Calculated properties

FrAuI2Cl(100) slab [I4/mmm], film thickness 16.2 Å by DFT-PBEsol → electron affinity 4.88 eV
KSnH(100) slab [Ama2], film thickness 11.7 Å by sX-LDA → calculated minimum direct band gap 0.581 eV
In6GaN7 [Imm2], neutral In interstitial (In_i), 28-atom simulation cell, with respect to the elemental phases by PBEsol+D3(BJ) (remark: doubtful: it includes the strain energy of another functional's geometry) → E_f 5.32 eV
InGa5Sb6 [P2], Ti substituting for Ga (site 2 of 3), 1 in 10 by r2SCAN+D3(BJ) → substitutional energy 0.90 eV